{"formula": "gaseous IrCp(CO)(NCMe)⁻", "case": "doublet, anion of: (acetonitrile)(carbonyl)(cyclopentadienyl)iridium", "xc": "ωB97X-D3(BJ)", "ZPVE [eV]": 3.766}
{"formula": "gaseous Sc(allyl)3", "case": "name: tris(allyl)scandium", "xc": "ωB97X-D3(BJ)", "ZPVE [eV]": 5.680}
{"formula": "gaseous IrCp(CO)(thf)⁺", "case": "doublet, cation of: carbonyl(cyclopentadienyl)(tetrahydrofuran)iridium", "xc": "ωB97X-D3(BJ)", "ZPVE [eV]": 5.833}
{"formula": "gaseous ScCp2H⁺", "case": "doublet, rearranged, cation of: bis(cyclopentadienyl)hydridoscandium", "xc": "ωB97X-D3(BJ)", "ZPVE [eV]": 4.883}
{"formula": "gaseous ScH(NMe2)2", "case": "name: bis(dimethylamido)hydridoscandium", "xc": "ωB97X-D3(BJ)", "ZPVE [eV]": 4.587}
{"formula": "gaseous Cu(allyl)⁻", "case": "doublet, anion of: (allyl)copper", "xc": "ωB97X-D3(BJ)", "ZPVE [eV]": 1.847}
{"formula": "gaseous SbCl3(PMe3)⁺", "case": "doublet, in loosely held pieces, cation of: trichloro(trimethylphosphine)antimony", "xc": "ωB97X-D3(BJ)", "ZPVE [eV]": 3.209}
{"formula": "gaseous SbCl3(py)", "case": "name: trichloro(pyridine)antimony", "xc": "ωB97X-D3(BJ)", "ZPVE [eV]": 2.580}
{"formula": "gaseous CoCp(thf)", "case": "name: (cyclopentadienyl)(tetrahydrofuran)cobalt", "xc": "ωB97X-D3(BJ)", "ZPVE [eV]": 5.524}
{"formula": "gaseous NbCl5(OMe2)⁻", "case": "doublet, anion of: pentachloro(dimethyl ether)niobium", "xc": "ωB97X-D3(BJ)", "ZPVE [eV]": 2.416}
{"formula": "gaseous Ti(CF3)4⁻", "case": "doublet, anion of: tetrakis(trifluoromethyl)titanium", "xc": "ωB97X-D3(BJ)", "ZPVE [eV]": 1.372}
{"formula": "gaseous Mo(CO)5(py)⁻", "case": "doublet, anion of: pentacarbonyl(pyridine)molybdenum", "xc": "ωB97X-D3(BJ)", "ZPVE [eV]": 3.491}